{"formula": "NiAs2 in contact with 4H-SiC(000-1)", "xc": "r²SCAN", "energy per unit interface area [J m-2]": 1.84}